[r²SCAN's bands fitted to HSE06's (with spin-orbit coupling)] ZnSb₂ (space group P2₁/c), temperature: 600, bands: hse06, carriers: holes, doping: 19: HSE06 band gap of the underlying bands, including spin–orbit coupling = 0.80 eV
[r²SCAN's bands fitted to HSE06's (with spin-orbit coupling)] Ca5Sb2Te2 (space group Cmce): HSE06 band gap of the underlying bands, including spin–orbit coupling = 1.06 eV
[r²SCAN's bands fitted to HSE06's (with spin-orbit coupling)] YInS₂ (space group R3̄m), temperature: 600, bands: hse06, carriers: holes, doping: 19: HSE06 band gap of the underlying bands, including spin–orbit coupling = 1.50 eV
[r²SCAN's bands fitted to HSE06's (with spin-orbit coupling)] BiTeI (space group R3̄m), temperature: 600, bands: hse06, carriers: electrons, doping: 19: HSE06 band gap of the underlying bands, including spin–orbit coupling = 0.45 eV
[r²SCAN's bands fitted to HSE06's (with spin-orbit coupling)] Mg₃HgSe₄ (space group P4̄3m): HSE06 band gap of the underlying bands, including spin–orbit coupling = 2.20 eV
[r²SCAN's bands fitted to HSE06's (with spin-orbit coupling)] SnGeTe₂ (space group P6₃mc): HSE06 band gap of the underlying bands, including spin–orbit coupling = 0.38 eV
[r²SCAN's bands fitted to HSE06's (with spin-orbit coupling)] 2H-MoTe₂, temperature: 600, bands: hse06, carriers: holes, doping: 19: HSE06 band gap of the underlying bands, including spin–orbit coupling = 1.05 eV
[r²SCAN's bands fitted to HSE06's (with spin-orbit coupling)] alpha-HgS (space group P3₁21), temperature: 600, bands: hse06, carriers: electrons, doping: 19: HSE06 band gap of the underlying bands, including spin–orbit coupling = 2.51 eV
[r²SCAN's bands fitted to HSE06's (with spin-orbit coupling)] CuAgAsP₃ (space group P2₁/c): HSE06 band gap of the underlying bands, including spin–orbit coupling = 1.01 eV
[r²SCAN's bands fitted to HSE06's (with spin-orbit coupling)] Cs₄TiSiAs₄ (space group I222), temperature: 900, bands: hse06, carriers: holes, doping: 19: HSE06 band gap of the underlying bands, including spin–orbit coupling = 1.27 eV
[r²SCAN's bands fitted to HSE06's (with spin-orbit coupling)] KIn₃Se₄ (space group I422), temperature: 600, bands: hse06, carriers: electrons, doping: 19: HSE06 band gap of the underlying bands, including spin–orbit coupling = 2.03 eV
[r²SCAN's bands fitted to HSE06's (with spin-orbit coupling)] CuZnAuSiTe₄ (space group I4̄), temperature: 600, bands: hse06, carriers: electrons, doping: 19: HSE06 band gap of the underlying bands, including spin–orbit coupling = 1.20 eV
[r²SCAN's bands fitted to HSE06's (with spin-orbit coupling)] Cd₂Ge₂As₃P (space group C2): HSE06 band gap of the underlying bands, including spin–orbit coupling = 0.83 eV
[r²SCAN's bands fitted to HSE06's (with spin-orbit coupling)] Na₂MgSi (space group P6₃/mmc), temperature: 600, bands: hse06, carriers: holes, doping: 19: HSE06 band gap of the underlying bands, including spin–orbit coupling = 0.36 eV
[r²SCAN's bands fitted to HSE06's (with spin-orbit coupling)] Te₃S (space group P3₁21), temperature: 600, bands: hse06, carriers: electrons, doping: 19: HSE06 band gap of the underlying bands, including spin–orbit coupling = 0.99 eV